Computed values

4H-SiC, S$_\text{C}$–N$_\text{i}$ complex, 4H polytype, charge 0, spin 1/2, on the hexagonal site of C, about C1 symmetry, nucleus: C with 4 Si at 1.88 to 1.89 Å, 3.58 Å from the atom with the most spin / r2SCAN on HSE06 geometries (remark: this charge is never the stable one; in a test radical the isotropic part was over 25% off the all-electron value) / ¹³C Fermi contact term a 26.5 MHz / b(¹³C) (where A∥ = a + 2b) 0.18 MHz
cubic diamond (C), Pd$_\text{C}$, charge -2, spin 1, about C3v symmetry, nucleus: C with 4 C at 1.54 to 1.56 Å, 2.97 Å from the atom with the most spin, mean of 3 alike / DFT-HSE06 / ¹³C Fermi contact term a 5.57 MHz / b(¹³C) (where A∥ = a + 2b) -0.49 MHz / ∫(ρ↑ − ρ↓) dV over the atom's Voronoi cell 0.015 electrons / integrated s spin density inside the atomic PAW sphere 0.002 electrons / spin-up minus spin-down p occupation in the atom's PAW sphere 0.009 electrons